Calculated properties

Ga1 Sb1, (110) slab, about 9 Å thick, with P for the outermost Sb by HSE06 hybrid DFT => electron affinity 4.15 eV
alpha-Hg2MoO4, two-dimensional (2D) nanosheet, 1 layer by rev-vdW-DF2 (remark: doubtful) => hole mass (harmonic mean over directions) 0.813 m_e
As2 Ga3 Sb1 in #156, tellurium-on-antimony substitution (site 1 of 2), 1 in 6 by DFT (PBE) => lattice constant a 4.216 Å, lattice constant c 20.45 Å, mean distance from the doped site to its 4 nearest neighbours 2.748 Å, change in volume per atom 0.974 %
LaOF in F-43m, (110) surface, 4.1 Å film by DFT (PBE) => electron affinity 1.33 eV